Simulation summary

Cu2In2TeS3 in C2
functional: HSE06 with spin-orbit coupling
valley splitting energy at the top of the valence band with the HSE06 hybrid functional: 0.000 meV
HSE06+SOC band gap indirectness (E<sub>dir</sub> − E<sub>g</sub>): 0.00 eV